DFT results

We ran LDA on Si4C (I-4m2) and found that its calculated band gap is 0.00 eV. Measurements on Si0.8C0.2 (alloy, amorphous) find a band gap of 2.0 eV (film, plasma-deposited from SiH4 and C2H4).